{"formula": "ZrTi2NiSi4", "sg": "No. 6", "case": "neutral missing Zr atom (VZr), 32 atoms per supercell", "xc": "vdW-DF2", "density of states within about 0.4 eV of the Fermi energy [states/eV per atom]": 0.592}
{"formula": "Zr2TaRh", "sg": "No. 123", "case": "W-on-Ta substitution (WTa), on 1 of 8 sublattice sites", "xc": "BEEF-vdW", "density of states within about 0.4 eV of the Fermi energy [states/eV per atom]": 0.859}
{"formula": "Ta3Nb5P8", "sg": "No. 8", "case": "neutral missing P atom (VP) (site 4 of 8), 32 atoms per supercell", "xc": "rMS-RPBEl", "density of states within about 0.4 eV of the Fermi energy [states/eV per atom]": 0.325}
{"formula": "Ge3C2", "sg": "No. 119", "case": "In-on-Ge substitution (InGe) (site 1 of 4), doped with 3.33% indium", "xc": "PBEsol", "density of states within about 0.4 eV of the Fermi energy [states/eV per atom]": 0.109}
{"formula": "Ti2Pt2SSe7", "sg": "No. 156", "case": "Sb-on-Se substitution (SbSe) (site 6 of 7), on 1 of 21 sublattice sites", "xc": "rev-vdW-DF2", "density of states within about 0.4 eV of the Fermi energy [states/eV per atom]": 0.342}
{"formula": "A15 Nb3Al", "sg": "Pm-3n", "case": "Mg substituting for Al, 1 in 16", "xc": "HSE06", "density of states within about 0.4 eV of the Fermi energy [states/eV per atom]": 0.883}
{"formula": "NbRuIr2", "sg": "No. 123", "xc": "HISS", "density of states within about 0.4 eV of the Fermi energy [states/eV per atom]": 0.398}
{"formula": "LaAlPbGe", "sg": "No. 156", "xc": "HSE06", "density of states within about 0.4 eV of the Fermi energy [states/eV per atom]": 0.384, "maximum zone-centre vibrational frequency of the computational cell [1/cm]": 290.4, "ΔE_mix vs. P-3m1 LaAlGe2 and P-3m1 LaAlPb2 [meV/atom]": 61.70}
{"formula": "SrPt3", "sg": "C2/m", "case": "Ag substituting for Pt (site 2 of 3), 1 in 27", "xc": "PBEsol", "density of states within about 0.4 eV of the Fermi energy [states/eV per atom]": 0.563}
{"formula": "Mg4Rh5Zn", "sg": "No. 123", "case": "neutral missing Mg atom (VMg) (8-fold site), 40 atoms per supercell", "xc": "r²SCAN", "density of states within about 0.4 eV of the Fermi energy [states/eV per atom]": 0.769}
{"formula": "LaCoIn5", "sg": "No. 123", "case": "Pd-on-Co substitution (PdCo), on 1 of 4 sublattice sites", "xc": "r2SCAN+rVV10", "density of states within about 0.4 eV of the Fermi energy [states/eV per atom]": 0.440}
{"formula": "Ca2Cu4Si3P", "sg": "P4mm", "xc": "WC", "density of states within about 0.4 eV of the Fermi energy [states/eV per atom]": 0.259}
{"formula": "L12 Pt3Sn", "sg": "Pm-3m", "case": "Au substituting for Pt, 8.33% Au", "xc": "r²SCAN", "density of states within about 0.4 eV of the Fermi energy [states/eV per atom]": 0.287}
{"formula": "Ta2NbSb", "sg": "No. 131", "xc": "vdW-DF3-opt2", "density of states within about 0.4 eV of the Fermi energy [states/eV per atom]": 0.590}
{"formula": "Ti3Ga2N", "sg": "P4132", "case": "S substituting for N, 1 in 4", "xc": "optB88-vdW", "density of states within about 0.4 eV of the Fermi energy [states/eV per atom]": 0.644}
{"formula": "CaMg6In4", "sg": "No. 187", "case": "Zn-on-In substitution (ZnIn) (6-fold site), on 1 of 12 sublattice sites", "xc": "PBEsol", "density of states within about 0.4 eV of the Fermi energy [states/eV per atom]": 0.361}
{"formula": "ScHfN", "sg": "No. 156", "xc": "PBEsol", "density of states within about 0.4 eV of the Fermi energy [states/eV per atom]": 0.705}
{"formula": "Yb2Au3Sn2", "sg": "No. 12", "case": "neutral missing Yb atom (VYb) (next to 7 Au, 6 Sn and 1 Yb), 42 atoms per supercell", "xc": "r²SCAN", "remark": "doubtful: the average over energy may be far from the value at the Fermi level itself, and can even change the other way", "density of states within about 0.4 eV of the Fermi energy [states/eV per atom]": 3.718}
{"formula": "Ti4N3", "sg": "No. 166", "case": "O-on-N substitution (ON) (site 2 of 2), on 1 of 12 sublattice sites", "xc": "HSE06", "remark": "doubtful: the average over energy may be far from the value at the Fermi level itself, and can even change the other way", "density of states within about 0.4 eV of the Fermi energy [states/eV per atom]": 0.331}
{"formula": "SrPt4B", "sg": "No. 191", "xc": "r2SCAN+SOC", "density of states within about 0.4 eV of the Fermi energy [states/eV per atom]": 0.498}
{"formula": "NbMo3Se6Te2", "sg": "No. 156", "xc": "HISS", "density of states within about 0.4 eV of the Fermi energy [states/eV per atom]": 0.211}
{"formula": "CoAl3", "sg": "No. 164", "case": "neutral missing Co atom (VCo), 36 atoms per supercell", "xc": "PBEsol", "density of states within about 0.4 eV of the Fermi energy [states/eV per atom]": 0.604, "degree of spin polarisation around E_F [%]": -12.81, "total magnetic moment per cell [μB]": 2.939, "maximum local spin moment [μB]": 0.598}
{"formula": "MnRhSi", "sg": "No. 62", "case": "Au-on-Rh substitution (AuRh), on 1 of 8 sublattice sites", "xc": "r²SCAN", "density of states within about 0.4 eV of the Fermi energy [states/eV per atom]": 0.368, "degree of spin polarisation around E_F [%]": -34.57, "total magnetic moment per cell [μB]": 30.27, "maximum local spin moment [μB]": 3.915}
{"formula": "V2WMoS8", "sg": "No. 187", "xc": "HSE06+D3(BJ)", "density of states within about 0.4 eV of the Fermi energy [states/eV per atom]": 0.057, "degree of spin polarisation around E_F [%]": -0.99, "maximum local spin moment [μB]": 1.082}
{"formula": "In8P3Sb5", "sg": "No. 99", "xc": "LDA", "density of states within about 0.4 eV of the Fermi energy [states/eV per atom]": 0.416}
{"formula": "hexagonal ZrP", "sg": "P63/mmc", "xc": "MGGAC", "density of states within about 0.4 eV of the Fermi energy [states/eV per atom]": 0.310}
{"formula": "Zr4V2C3N3", "sg": "No. 156", "case": "neutral missing N atom (Va_N) (next to 6 V), 36 atoms per supercell", "xc": "TM", "density of states within about 0.4 eV of the Fermi energy [states/eV per atom]": 0.383, "degree of spin polarisation around E_F [%]": 21.51, "total magnetic moment per cell [μB]": 4.096, "maximum local spin moment [μB]": 1.247}
{"formula": "Ba2Pt3PdGa4", "sg": "No. 21", "case": "Ge-on-Ga substitution (GeGa) (site 3 of 3), on 1 of 12 sublattice sites", "xc": "PBEsol", "density of states within about 0.4 eV of the Fermi energy [states/eV per atom]": 0.545}
{"formula": "Sc5Te3", "sg": "No. 193", "xc": "AM05", "density of states within about 0.4 eV of the Fermi energy [states/eV per atom]": 0.886}
{"formula": "ZrS", "sg": "No. 129", "case": "Mg-on-Zr substitution (MgZr), on 1 of 16 sublattice sites", "xc": "HSE06", "density of states within about 0.4 eV of the Fermi energy [states/eV per atom]": 0.406}
{"formula": "Zr6RhSb2", "sg": "P31m", "case": "In substituting for Sb, 1 in 6", "xc": "PBEsol", "density of states within about 0.4 eV of the Fermi energy [states/eV per atom]": 0.898}
{"formula": "HfMn4Al", "sg": "No. 216", "case": "neutral missing Al atom (VAl), 24 atoms per supercell", "xc": "r²SCAN", "remark": "doubtful", "density of states within about 0.4 eV of the Fermi energy [states/eV per atom]": 0.837, "degree of spin polarisation around E_F [%]": -11.42, "total magnetic moment per cell [μB]": 16.99, "maximum local spin moment [μB]": 2.254}